Computed values

VNi14Ga (space group P4/mmm) was studied in r2SCAN (remark: doubtful), where its density of states within about 0.4 eV of the Fermi level equals 0.995 states/eV per atom, its spin polarisation near the Fermi level equals -64.13 % and its largest spin moment on one atom equals 0.957 μB.
Within HSE06+D3(BJ), Y6S3Te2Se4 (space group P1) (remark: doubtful: it includes the strain energy of another functional's geometry) is found to have an energy of mixing from Y2SSe2 and Y2STe2 in the R3m structure of 14.62 meV/atom.
Within PBEsol, RuFeIr3 (space group C2/m) is found to have a net moment of 0.41 μB/atom.
Within r²SCAN+SOC, the (110) facet of Ti5Se4 (space group I4/m) (6.8 Å film) is found to have a density of states within about 0.2 eV of the Fermi level of 0.521 states/eV per atom.
The (0001) facet of Ni3AuSb8 (space group R-3) (7.3 Å film) was studied in PBEsol, where its surface energy equals 1.18 J/m2.
The (001) surface of monoclinic GeO2 (space group P21/c) (9.6 Å film) was studied in r2SCAN, where its surface energy equals 1.40 J/m2.
TlInB2O6 (space group R-3) was studied in MACE-MPA-0 (machine-learned potential), where its transverse speed of sound in a polycrystal equals 2.919 km/s and its elastic Debye temperature equals 432.1 K.
Within r2SCAN, the Au_Sn^× defect (site 1 of 3) in Ba2Au3Sn4As (space group P-4m2) (30-atom cell) is found to have a mean outward shift of the defect site's first shell of neighbours of 0.049 Å and a largest shift of a host atom of 0.061 Å.
A free-standing 2D crystal of MnTe2 (space group P-3m1) (3 layers) was studied in PBEsol+DMFT, where its largest lasting moment of a d shell in the paramagnet equals 3.308 μB and its largest instantaneous moment of a d shell equals 3.508 μB.
The (001) facet of MgAg8Sn2 (space group C2/m) (12.7 Å film) was studied in PBEsol, where its surface energy equals 0.88 J/m2.
The (101) surface of ZrTa2Si2 (space group P4/mbm) (9.3 Å film) was studied in SOGGA, where its density of states within about 0.2 eV of the Fermi level equals 0.621 states/eV per atom.
Within PBEsol, Ru2CoNiAl4 (space group P4/mmm) is found to have a density of states within about 0.4 eV of the Fermi level of 0.317 states/eV per atom.